First-principles data

* Fe4Mn (Fmmm), (117) facet: DFT (r2SCAN) electron work function 4.33 eV
* Zn15Rh2La2 (R-3m): DFT (r2SCAN) volume 16.2 Å^3/atom